With r2SCAN, we obtain for ordered Na$_{0.5}$Li$_{0.5}$MnF$_3$ (Pc, #7) a D$_{calc}$ of 3.51 g/cm^3 and a cohesive energy (E$_{coh}$) of 4.39 eV per atom.

With r2SCAN+rVV10, we obtain for B$_3$NaO$_5$ (C2/c, #15) a ΔE$_f$ of -2.57 eV per atom. Experimentally, Na2B6O10 (phase not stated) has a formation enthalpy of -4580.6 kJ/mol, or -2.6375 eV/atom.

With r2SCAN+rVV10, we obtain for Eu$_3$F$_8$Ga$_2$ (I4/mmm, #139) a ΔE$_f$ of -3.40 eV per atom.

With HSEsol, we obtain for CsMgAs (P63/mmc) a calculated lowest direct bandgap of 1.31 eV, a D$_{calc}$ of 3.83 g/cm^3 and a decomposition energy (negative if stable) of 168 meV atom⁻¹.

With r2SCAN, we obtain for LiAgMg2F6 (Immm) a calculated energy band gap of 3.16 eV.

Calculations on AgGa$_2$NaTe$_4$ (I$\bar{4}$m2, #119) with HSEsol yield a calculated lowest direct bandgap of 0.91 eV and a D$_{calc}$ of 5.42 g/cm^3.

Calculations on Cl$_3$W (Immm, #71) with r2SCAN+U+rVV10 yield a D$_{calc}$ of 5.09 g/cm^3.

Calculations on chalcopyrite As$_2$CdSi with a fit to the RPA's screening (on r2SCAN's bands) yield a range-separation parameter of the model dielectric function of 1.21 Å⁻¹.

With r2SCAN, we obtain for Sm5Bi3 (P63/mcm) an atomic volume of 30.8 Å^3/atom.

With PBE, we obtain for Ruddlesden-Popper Ba2SnO4 (I4/mmm) a D$_{calc}$ of 6.42 g/cm^3, a decomposition energy (negative if stable) of -33 meV atom⁻¹ and a cohesive energy (E$_{coh}$) of 5.11 eV per atom. Experimentally, Ba2SnO4 (I4/mmm) has a density of 6.4 g/cm³ (nanostructure, experimental, nanocrystalline powder, hydrostatic in toluene).

Calculations on F$_8$Na$_3$Pa (I4/mmm, #139) with r2SCAN yield a D$_{calc}$ of 4.72 g/cm^3, a decomposition energy (negative if stable) of -46 meV atom⁻¹ and a cohesive energy (E$_{coh}$) of 5.00 eV per atom.

Calculations on BF$_4$K (I$\bar{4}$, #82) with PBE yield a net spin moment of 0.00 Bohr magnetons per atom.